Task: estimate the r2SCAN result for Cu3Se2 [R32] (at 8 GPa).
Answer: ΔV/V0 -8.035 %